With transition-state theory on rev-vdW-DF2//r2SCAN+rVV10, we obtain for the reaction Al(iBu)3 → C12H26Al* + H* (by C-H scission; Al(iBu)3 = triisobutylaluminium) at a full inhibitor layer of aniline (bound by aniline → C6H6N* + ½ H2; 2.7 per nm²) on W (110), bare (1.48 nm² periodic slab, gas held at 10 Pa) (remark: not checked against measurements; assumes that the H is carried off; with estimated vibrations) a log10 of net reaction events per site per second at 150 °C, disregarding competing reactions of -8.3, a log10 of net reaction events per site per second at 250 °C, disregarding competing reactions of -7.5 and a log10 of net reaction events per site per second at 350 °C, disregarding competing reactions of -6.8.
With transition-state theory on rev-vdW-DF2//r2SCAN+rVV10, we obtain for the reaction Hf(NMe2)4 → Hf(NMe2)3* + NMe2* (Hf(NMe2)4 = tetrakis(dimethylamido)hafnium) at a full inhibitor layer of 1-hexene (bound by BuCHCH2 → C6H11* + ½ H2; 4.4 per nm²), less one molecule per cell, on bare Ru(0001) (1.57 nm² cell, gas at 10 Pa) (remark: not checked against measurements; a structure isn't fully relaxed; from a constrained structure, not a true saddle; the inhibitors move aside, over an unknown barrier; with estimated vibrations) a log10(k/s⁻¹) from the adsorbed state at 250 °C of -16.8.
Calculations on H2 adsorbed on a full inhibitor layer of butanoic acid (bound by nPrCOOH → C4H7O* + O* + ½ H2; 3.9 per nm²) on Mo (110), bare (1.54 nm² periodic slab, gas held at 10 Pa) with transition-state theory on rev-vdW-DF2//r2SCAN+rVV10 (remark: r2SCAN+rVV10 missed its lab check on layers' densities and losses) yield a log10(θ) at adsorption-desorption equilibrium for the intact molecule, 250 °C, reactions ignored of -11.7.
Calculations on GaCl3 adsorbed on a full inhibitor layer of aniline (bound by aniline + OH* → C6H6N* + H2O; 4.2 per nm²) on amorphous HfO2 with 6.7 OH per nm² (1.19 nm² cell) with transition-state theory on rev-vdW-DF2//r2SCAN+rVV10 (remark: not checked against measurements; one patch of a glass that a learned potential made; with estimated vibrations) yield an Arrhenius desorption activation energy of the intact molecule at 250 °C of 0.90 eV, a 150 °C rate constant for desorption as the intact molecule, as log10(k/s⁻¹) of 7.4, a 250 °C rate constant for desorption as the intact molecule, as log10(k/s⁻¹) of 9.5 and a 350 °C rate constant for desorption as the intact molecule, as log10(k/s⁻¹) of 10.9.
With ωB97M-V//r2SCAN+rVV10, we obtain for bis(ethylcyclopentadienyl)ruthenium adsorbed on a full inhibitor layer of phenylphosphonic acid (bound by PhPO3H2 + OH* → PC6H6O3* + H2O; 3.4 per nm²), less one molecule per cell, on amorphous SiO2 with 4.1 OH per nm² (1.45 nm² cell) (remark: not checked against measurements; one patch of a glass that a learned potential made; the slab has a lower form) a molecular adsorption energy (negative if bound) of -0.99 eV.
With rev-vdW-DF2//r2SCAN+rVV10, we obtain for the reaction [C7H6O]* + Ru(tmm)(CO)3 → [C7H6O]Ru(tmm)(CO)2* + CO (Ru(tmm)(CO)3 = tricarbonyl(trimethylenemethane)ruthenium) at a full inhibitor layer of benzaldehyde (bound by benzaldehyde → benzaldehyde*; 2.2 per nm²) on clean TiN(100) (cell footprint 1.78 nm²) (remark: not checked against measurements; a higher saddle may lie on the way; an unconfirmed saddle; other bonds change too) an apparent barrier (transition state vs. separated reactants) of 1.27 eV.
Calculations on MoCl5 adsorbed on a full inhibitor layer of butanethiol (bound by BuSH + NH2* → C4H9S* + NH3; 3.4 per nm²), less one molecule per cell, on (NH₂ + H)/Si(100)-(2×1) (1 NH₂ and 1 H per dimer, all NH₂ on the same side of the row) (cell footprint 1.18 nm²) with optB88-vdW//r2SCAN+rVV10 (remark: not checked against measurements) yield a molecular adsorption energy (negative if bound) of -1.39 eV.
With ωB97M-V//r2SCAN+rVV10, we obtain for the reaction [C8H17O3P]H* + MoO2Cl2 → [C8H17O3P]MoO2Cl* + HCl at a full inhibitor layer of octylphosphonic acid (bound by OctPO3H2 → OctPO3H2*; 4.5 per nm²), less one molecule per cell, on amorphous Al2O3 with 7.2 OH per nm² (1.11 nm² cell) (remark: not checked against measurements; from a constrained structure, not a true saddle; one patch of a glass that a learned potential made; the products lie above the transition state; the reference layer relaxed to a lower form; the slab has a lower form) an apparent barrier (transition state vs. separated reactants) of -0.45 eV.
With transition-state theory on optB88-vdW//r2SCAN+rVV10, we obtain for the reaction C6H15O3Si* + H2 → Si(nPr)(OMe)3 + H* at a full inhibitor layer of trimethoxy(propyl)silane (bound by Si(nPr)(OMe)3 → SiC6H15O3* + ½ H2; 1.8 per nm²) on bare Pt(111) (1.67 nm² cell, gas at 10 Pa) (remark: r2SCAN+rVV10 missed its lab check on layers' densities and losses; the loss may only thin the layer; the saddle may be that of another motion) a log10 of net reaction events per site per second at 150 °C, disregarding competing reactions of -0.3, a log10 of net reaction events per site per second at 250 °C, disregarding competing reactions of 0.4, a log10 of net reaction events per site per second at 350 °C, disregarding competing reactions of 0.9 and a log10 of net reaction events per site per second at 450 °C, disregarding competing reactions of 1.3.
Calculations on the reaction Ru(dmbd)(CO)3 → Ru(dmbd)(CO)2* + CO (Ru(dmbd)(CO)3 = tricarbonyl(2,3-dimethylbutadiene)ruthenium) on OH-terminated amorphous InGaZnO₄ (6.9 OH nm⁻²) (cell footprint 1.16 nm²) with HSE06-D3(BJ)//r2SCAN+rVV10 (remark: r2SCAN+rVV10 missed its lab check on barriers; one patch of a glass that a learned potential made; the slab has a lower form) yield an activation barrier from the adsorbed state of 1.66 eV and an apparent barrier (transition state vs. separated reactants) of 0.70 eV.
Calculations on the reaction C4H10O3P* + H2O → BuPO3H2 + OH* at a full inhibitor layer of butylphosphonic acid (bound by BuPO3H2 → PC4H10O3* + ½ H2; 5.2 per nm²) on pristine cubic TaN(100), distorted (1.54 nm² periodic slab, gas held at 10 Pa) with transition-state theory on r2SCAN+rVV10 (remark: this method missed its lab check on layers' densities and losses; a structure isn't fully relaxed; other bonds change too; the ideal slab's distortion is peculiar to this cell; the reference surface relaxed to a lower form) yield an Arrhenius activation energy of the gaseous product's desorption step, 250 °C of 2.61 eV, a log10 of the pre-exponential of the product desorption step in s⁻¹ at 250 °C of 22.2 and a log10[k_des(product) (s⁻¹)] at 250 °C of -2.9.
Calculations on HfCl4 adsorbed on a full inhibitor layer of aniline (bound by aniline + OH* → C6H6N* + H2O; 3.3 per nm²) on hydroxylated hexagonal La2O3(0001), with 10.0 OH per nm² (1.20 nm² cell) with r2SCAN+rVV10 (remark: not checked against measurements; the slab has a lower form; the surface has many forms, and lower ones may exist) yield a molecular adsorption energy (negative if bound) of -0.75 eV.